First-principles data

Al4P3Sb (Amm2, orthorhombic), -2.4% [100] uniaxial strain / r2SCAN meta-GGA / maximum first-shell bond length around phosphorus: 2.452 Å / mean transverse strain ε_trans: 0.571 %
γ-CsPbI3 (Pnma), +0.5% biaxial strain in the (001) plane / HSE06 hybrid DFT / maximum first-shell bond length around cesium: 4.516 Å / strain perpendicular to the (001) plane: -0.438 %